Computed values

formula & space group & system & method & remark & result \\
\hline
Zn₂Ni₃CoSc₆ & I4mm & -0.8% biaxial strain in the (001) plane & MACE-MPA-0 (machine-learned potential) & - & E_strain 1.015 meV/atom; direction-averaged in-plane stress σ_ip (positive for tension) -1.218 GPa \\
RuMoHf₂ & P4/mmm & - & SevenNet-l3i5 (machine-learned potential) & without LO-TO splitting & highest phonon wavenumber at q = 0 (without LO–TO splitting) 160 1/cm \\
Zn₄SeS₂Te & I-4 & -1% biaxial strain in the (100) plane & DFT (PBEsol) & - & E_strain 1.154 meV/atom; direction-averaged in-plane stress σ_ip (positive for tension) -0.851 GPa \\
W₅Ta & Cmmm & at 1.5 GPa & EAM (force field) & without LO-TO splitting & highest phonon wavenumber at q = 0 (without LO–TO splitting) 228 1/cm \\